Simulation summary

- Mg3Sc2Si3O12 in P21/c: DD-r2SCANH calculated energy gap 8.6 eV